Calculated properties

| Formula | Symmetry | Theory | Formation enthalpy [eV/atom] |
|---|---|---|---|
| Cs2NaNiCl6 | P-3m1 | r²SCAN+U+rVV10 | -1.63 |
| monoclinic Ca7In2Ga | C2/c | DFT (r2SCAN) | -0.36 |